Simulation summary

Q: What does r2SCAN give for triclinic InAlLi₂SeS₃ [P1]?
A: The average distance between In and its 4 nearest neighbours is 2.504 Å.

Q: What does AM05 give for TaNb2MoP4 [Pmm2]?
A: The volume is 15 Å3/atom.